## ZrSe2 (P-3m1), +2% uniaxial strain along [1-100]
MACE-MPA-0+D3(BJ) (machine-learned potential) results
lowest optical phonon at the zone centre (negative if imaginary): 123.0 cm⁻¹

## Ti7NiSi8 (Cm), +1.6% biaxial strain in the (100) plane
GGA-PBE results
volume: 15 Å³ per atom

## ordered InAs0.25Sb0.75 (P-4m2), at 2 GPa
GGA-PBE results
lattice constant a: 4.562 Å
lattice constant c: 12.77 Å
density: 5.620 g/cm³
mean distance to the nearest neighbour: 2.769 Å
shortest distance from In to its first shell of neighbours: 2.694 Å
longest distance from In to its first shell of neighbours: 2.817 Å

## ZnGeSi2N4 (I-4)
GGA-PBEsol results
density of states within about 0.2 eV of the Fermi level: 0.083 states/eV per atom